Q: What does harmonic transition-state theory on rev-vdW-DF2 give for the splitting of surface-bound Zn(C2H5) into one zinc adatom and adsorbed C2H5 on the (0001) face of ruthenium (remark: this method missed its lab check on barriers)?
A: The log10(kf/s⁻¹) at 200 °C is 8.6, the log10(kf/s⁻¹) at 300 °C is 9.2, the log10(kf/s⁻¹) at 400 °C is 9.6 and the log10 of the reverse reaction rate per site in s⁻¹ at unit coverages and 300 °C is 6.3.

Task: estimate the harmonic transition-state theory on optB88-vdW//rev-vdW-DF2 result for Ta(NH)F5* → Ta(NH)F4* + F* on the N-terminated ε-TaN(10-11) surface (remark: the same calculation in rev-vdW-DF2 missed its lab check on barriers; the barrier may be far too high, as the path may not begin at the reactant's lowest pose).
Answer: log10(kf/s⁻¹) at 200 °C 7.4, log10(kf/s⁻¹) at 300 °C 8.3, log10(kf/s⁻¹) at 400 °C 9.0 and log10 of the reverse reaction rate per site in s⁻¹ at unit coverages and 300 °C -2.8

Task: estimate the harmonic transition-state theory on RPBE//rev-vdW-DF2 result for the dissociation of adsorbed SiBrCH3 into adsorbed CH3 and SiBr on the Si-terminated Mo3Si(110) surface.
Answer: log10(kf/s⁻¹) at 200 °C -1.6, log10(kf/s⁻¹) at 300 °C 0.8, log10(kf/s⁻¹) at 400 °C 2.5 and log10 of the reverse reaction rate per site in s⁻¹ at unit coverages and 300 °C 1.3

Task: estimate the harmonic transition-state theory on rev-vdW-DF2 result for CO2* dissociation to CO* + O* on O/Rh(111) with an initial coverage of 6.0 O atoms/nm² (cell cross-section 1.01 nm^2) (remark: this method missed its lab check on clean surfaces' barriers; the barrier may be too high, as the path starts above the reactants' lowest state).
Answer: log10(kf/s⁻¹) at 200 °C -2.3, log10(kf/s⁻¹) at 300 °C 0.0, log10(kf/s⁻¹) at 400 °C 1.7, log10 of the reverse reaction rate per site in s⁻¹ at unit coverages and 300 °C 0.5 and log10 of the reactive sticking coefficient at 300 °C, neglecting site blocking by the layer -12.1